{"formula": "NbSb in contact with a-SiO2", "xc": "r2SCAN", "remark": "a learned potential made the glass", "effective work function [eV]": 4.43, "work function Φ of the detached electrode [eV]": 4.53, "work of separation with slabs frozen at the interface geometry [J/m^2]": 0.044}
{"formula": "Rh3Cu in contact with a-ZrO2", "xc": "r2SCAN", "remark": "a learned potential made the glass; this method failed a lab check: effective work function on HfO₂", "effective work function [eV]": 4.58}
{"formula": "HfMg on amorphous SiO2", "xc": "r2SCAN", "remark": "a learned potential made the glass", "effective work function [eV]": 3.35, "work function Φ of the detached electrode [eV]": 3.33, "work of separation with slabs frozen at the interface geometry [J/m^2]": 1.59}
{"formula": "Tc3Zr in contact with a-ZrO2", "xc": "r2SCAN", "remark": "a learned potential made the glass; this method failed a lab check: effective work function on HfO₂", "effective work function [eV]": 4.05}
{"formula": "AuZr on amorphous HfSiO4", "xc": "r2SCAN", "remark": "a learned potential made the glass; this method failed a lab check: effective work function on HfO₂", "effective work function [eV]": 4.02}
{"formula": "V3Pd in contact with a-ZrO2", "xc": "r2SCAN", "remark": "a learned potential made the glass; this method failed a lab check: effective work function on HfO₂", "effective work function [eV]": 4.05}
{"formula": "W3Pt in contact with a-ZrO2", "xc": "r2SCAN", "remark": "a learned potential made the glass; this method failed a lab check: effective work function on HfO₂", "effective work function [eV]": 4.19}
{"formula": "HfPd on amorphous Al2O3", "xc": "r2SCAN", "remark": "a learned potential made the glass; this method failed a lab check: effective work function on HfO₂", "effective work function [eV]": 3.81}
{"formula": "Ti3Cd on amorphous ZrO2", "xc": "r2SCAN", "remark": "a learned potential made the glass; this method failed a lab check: effective work function on HfO₂", "effective work function [eV]": 3.70}
{"formula": "Ni3Pb in contact with a-SiO2", "xc": "r2SCAN", "remark": "a learned potential made the glass", "effective work function [eV]": 4.12, "work function Φ of the detached electrode [eV]": 4.07, "work of separation with slabs frozen at the interface geometry [J/m^2]": 0.062}
{"formula": "NbTi in contact with a-Al2O3", "xc": "r2SCAN", "remark": "a learned potential made the glass; this method failed a lab check: effective work function on HfO₂", "effective work function [eV]": 3.86}
{"formula": "TlZr on amorphous HfSiO4", "xc": "r2SCAN", "remark": "a learned potential made the glass; this method failed a lab check: effective work function on HfO₂", "effective work function [eV]": 4.00}